Computed values

We ran r²SCAN on La substituting for Sr in SrCuIn3 (space group I4mm) (1 in 5) (remark: doubtful: the k-mesh, or the interpolation on it, may be too coarse) and found that its unit-cell edge length a is 4.549 angstrom and its unit-cell parameter c is 11.90 angstrom.
When Li replacing Zn ($\mathrm{Li_{Zn}}$) (site 1 of 3) in CdZnTe$_{2}$ (space group P1) (1 out of 6) is calculated with PET-OMat-S (machine-learned potential), the energy of substitution is -0.4 eV.
We ran HSE06 on a neutral S-on-Br antisite ($\mathrm{S_{Br}}$) in a sheet of ZrS$_{2}$Br$_{2}$ (30 atoms/cell) (remark: doubtful) and found that its E$_{vac}$ − E$_{VBM}$ is 6.7 eV.
We ran HISS on the (010) surface of Ag$_{2}$Cu$_{7}$Al$_{3}$ (space group Imm2) (16.6 Å slab) and found that its E$_{vac}$ − E$_{F}$ is 4.4 eV.
When a neutral Cu-on-Sc antisite in YScCu (space group P4/nmm) (24-atom cell) is calculated with HSE06, the density of states within about 0.4 eV of the Fermi energy is 0.858 states/eV per atom.
We ran TM on HfTaNb (space group P4/nmm) and found that its density of states within about 0.4 eV of the Fermi energy is 1.445 states/eV per atom.
When CdZn$_{7}$O$_{8}$ (space group P3m1) is calculated with PBEsol, the computed E$_{LUMO}$ − E$_{HOMO}$ is 0.180 eV.
When the (110) surface of Cs$_{2}$RbFeF$_{6}$ (space group Fm$\bar{3}$m) (9.7 Å slab) is calculated with r²SCAN, the γ$_{surf}$ is 0.4 J m⁻².
We ran r²SCAN+SOC on LuPd$_{2}$Au$_{2}$ (space group C2/m) and found that its density of states within about 0.4 eV of the Fermi energy is 0.436 states/eV per atom.
We ran DD-r²SCANH on a neutral missing K atom ($\mathrm{v_{K}}$) in K$_{2}$LiSb (space group Cmcm) (32 atoms/cell) (remark: doubtful) and found that its total spin moment m$_{s}$ of the cell is 1 μB.
We ran r²SCAN on the (001) surface of Ir2Ni (space group I4/mmm) (5.4 Å film) and found that its E$_{vac}$ − E$_{F}$ is 5.6 eV.
We ran PBEsol on Tl replacing Hg ($\mathrm{Tl_{Hg}}$) (site 2 of 2) in Hg$_{2}$SnSiAs$_{4}$ (space group I$\bar{4}$) (1 out of 8) and found that its computed E$_{LUMO}$ − E$_{HOMO}$ is 0.000 eV.
We ran r²SCAN on a (101) film of Nb5Ga3 (about 11 Å thick) and found that its computed energy gap is 0.0 eV.
When the (101) surface of Pd$_{4}$Bi$_{3}$ (space group I4/mmm) (10.4 Å slab) is calculated with PBEsol, the average distance from each atom to its closest neighbor is 2.806 angstrom, the geometric slab thickness excluding atomic radii is 8.915 angstrom and the smallest interatomic separation is 2.726 angstrom.
We ran PBEsol on La substituting for Sc in ScIrCoGa (space group F-43m) (1 in 8) and found that its energy of substitution is 2.6 eV.
When the (001) surface of BaAg2HfSe4 (space group I222) (4.2 Å film) is calculated with PBEsol, the E$_{vac}$ − E$_{VBM}$ is 5.7 eV.
When the (11-20) surface of LaPdAuIn (space group R3m) (4.7 Å film) is calculated with r²SCAN, the average distance from each atom to its closest neighbor is 2.711 angstrom, the geometric slab thickness excluding atomic radii is 2.637 angstrom and the smallest interatomic separation is 2.595 angstrom.
We ran r²SCAN+SOC on a neutral Ta-on-W antisite (site 2 of 2) in TaW3Se8 (space group Imm2) (24-atom cell, from the pure elements) (remark: doubtful: it includes the strain energy of another functional's geometry) and found that its formation energy is -0.9 eV.
When vanadium(IV) selenide (space group P$\bar{6}$m2) is calculated with rVV10, the density of states within about 0.4 eV of the Fermi energy is 0.444 states/eV per atom, the spin polarisation near the Fermi level is -36.93 % and the largest local spin magnetic moment μ$_{spin}$ is 0.939 μB.
When a neutral missing Ru atom ($\mathrm{v_{Ru}}$) (next to 6 Ru and 8 Ta) in Ta$_{2}$Ru$_{3}$ (space group I4/mmm) (25 atoms/cell) is calculated with OFR2, the density of states within about 0.4 eV of the Fermi energy is 0.632 states/eV per atom.
We ran LAK on In replacing Ru ($\mathrm{In_{Ru}}$) in RuSn$_{2}$ (space group I4/mcm) (1 out of 8) (remark: doubtful: it includes the strain energy of another functional's geometry) and found that its energy of substitution is 0.5 eV.
When Pt$_{6}$Ni$_{5}$Al (space group C2/m) is calculated with PBEsol, the formation energy per atom is -0.3 eV/atom.
We ran WC on Nb2Ta3Al (space group R-3m) (remark: doubtful: it includes the strain energy of another functional's geometry) and found that its formation energy per atom is 0.1 eV/atom.
We ran PET-OMAD-S (machine-learned potential) on a neutral missing Pd atom ($\mathrm{v_{Pd}}$) (next to 8 Pd, 2 W and 2 Zn) in WPd$_{6}$Zn (space group P4/mmm) (32-atom supercell, referenced to the pure elements) and found that its formation energy is 2.1 eV.